Calculated properties

- CuPt-ordered GaP0.5As0.5 [R3m]: HSE03 theoretical Eg (direct) 1.719 eV; vs observed: GaP0.5As0.5 (alloy, F-43m): smallest direct gap 2.04 eV (polycrystal, 1e+17 carriers per cm³, 300 K, electroreflectance)